bare TiN(100) versus amorphous SiO2 with 4.1 OH per nm², initial uptake of RuO4 after the inhibitor ethanol (100 Pa; a layer with a one-molecule gap in each cell wherever it stays), precursor at 10 Pa by transition-state theory on rev-vdW-DF2//r2SCAN+rVV10 (no better than guessing on published processes) (remark: this method missed its lab check on sticking probabilities; first steps on ideal surfaces, not a film's selectivity; one patch of a glass that a learned potential made; the limits are for a further step that takes 1 s or no time; the slab has a lower form; this approach missed its lab check on selectivity; uptake on TiN(100) is rough) => lower-bound log₁₀ uptake-rate ratio, TiN(100)/SiO$_2$, at 150 °C 12.2, lower-bound log₁₀ uptake-rate ratio, TiN(100)/SiO$_2$, at 250 °C 10.7, lower-bound log₁₀ uptake-rate ratio, TiN(100)/SiO$_2$, at 350 °C 9.6, upper-bound log10 uptake-rate ratio TiN(100)/SiO$_2$ at 150 °C 24.7, upper-bound log10 uptake-rate ratio TiN(100)/SiO$_2$ at 250 °C 23.1, upper-bound log10 uptake-rate ratio TiN(100)/SiO$_2$ at 350 °C 21.9
substrate-free Hf$_{0.5}$Zr$_{0.5}$O$_2$ film with a thickness of 6 cation layers, cut parallel to the (100) plane of the polar Pca21 crystal, [001] polar axis, Hf and Zr on alternating atomic planes, pristine surfaces by r2SCAN+rVV10 (remark: not checked against measurements) => cation-plane spacing d(1–2), numbered inwards from the face at the positive end of the polarisation 2.652 Å, cation-plane spacing d(2–3), numbered inwards from the face at the positive end of the polarisation 2.646 Å, cation-plane spacing d(3–4), numbered inwards from the face at the positive end of the polarisation 2.638 Å, cation-plane spacing d(4–5), numbered inwards from the face at the positive end of the polarisation 2.646 Å, cation-plane spacing d(5–6), numbered inwards from the face at the positive end of the polarisation 2.663 Å
a-InGaO (In:Ga = 1:5), In atom (neighbours O at 2.06, 2.15, 2.18 and 2.24 Å; nearest metal Ga at 3.04 Å; 3.74 Å from the defect) with the most spin in its sphere at an O vacancy holding one H (charge 0; as H on metal; the missing O was bonded to 3 Ga; nearest metals Ga at 1.8 Å, Ga at 2.1 Å, Ga at 2.3 Å, Ga at 3.2 Å and Ga at 3.3 Å) by r2SCAN (remark: a learned potential made the glass; it may ionize in a larger cell; this form is never the stable one in HSE06) => l = 0 component of the spin population in the atom's PAW augmentation sphere 0.091 electrons, p contribution to the atom's net spin in its projector augmented-wave (PAW) sphere 0.052 electrons, d contribution to the atomic spin moment inside the PAW sphere 0.012 electrons
In-Ga-Zn oxide (amorphous, 1:2:1 metal atomic ratio), O atom (bonded to 2 In and 1 Ga; 2.63 Å from the defect) at interstitial H (charge -1; as H on metal; nearest metals Zn at 1.6 Å, In at 1.9 Å, Ga at 2.8 Å, In at 2.9 Å and In at 2.9 Å) by HSE06 on r2SCAN geometries (remark: such values missed their lab check; a learned potential made the glass; usually not the lowest form at this charge) => oxygen-17 quadrupolar coupling C_Q 3.83 MHz